formula & symmetry & functional & electron λ_mfp(300 K) [nm] \\
\hline
NiPtBe2 & Fm-3m, No. 225 & phonons alone in PBEsol, at 300 K & 21.9 \\
MgPd5Se & P4/mmm & phonons alone in PBEsol, at 300 K & 13.9 \\
CaLu2BiPo2 & P-3m1, No. 164 & phonons alone in PBEsol, at 300 K & 10.8 \\
Sc3SnB & Pm-3m & phonons alone in r2SCAN, at 300 K & 12.6 \\
Ni2PtGa3 & Cmmm, No. 65 & phonons alone in PBEsol, at 300 K & 15.1 \\
SrPtP & P6_3/mmc, No. 194 & phonons alone in PBEsol, at 300 K & 4.4 \\
VRe & Pm-3m, No. 221 & phonons alone in PBEsol, at 300 K & 12.1 \\
tetragonal LaC2 & I4/mmm & phonons alone in r2SCAN, at 300 K & 8.4 \\